Simulation summary

[DFT (r2SCAN)] WTaB2 (space group Pmc21, No. 26), (010) facet: surface energy per unit area = 3.0 J m⁻²